GaSb3Se3Te3 in Pm, lattice parameters set to InSb3Se3Te3 values by r²SCAN+rVV10 → lowest optical phonon frequency at Γ (imaginary shown as negative) 36.66 1/cm
BaCd4La in F-43m by LAK → atomic volume 30.7 Å3/atom
Zn4Pt3Pd in P4/mmm by N12 → atomic volume 14.1 Å3/atom
calcium dioxide in Immm, pressure: 5 GPa by r2SCAN meta-GGA (remark: without LO-TO splitting) → maximum zone-center phonon frequency (no LO-TO splitting) 924 1/cm